DFT results

At the G0W0@r2SCAN level, disilver trioxide (Ag₂O₃) (Fdd2, No. 43) shows a smallest vertical gap minus band gap by single-shot GW on r2SCAN orbitals of 0.14 eV.